Computed values

We ran DFT-LDA on the indium gallium aluminum antimonide In2GaAlSb4 (space group No. 25) (-1% strain applied along the [010] axis) and found that its atomic volume is 30.7 Å^3/atom.
We ran DFT (PBEsol) on Sn4GeSi3 (space group No. 25) (-1.2% (010) biaxial strain) and found that its strain energy is 2.720 meV per atom and its average in-plane stress (tensile positive) is -1.350 GPa.
We ran DFT (PBE) on WGeSiO6 (space group No. 3) (+2% (001) biaxial strain) and found that its atomic volume is 16.9 Å^3/atom.
When SnGeSe4 (space group No. 82) (+0.75% (001) biaxial strain) is calculated with DFT (PBE), the static dielectric constant ε0 is 10.6.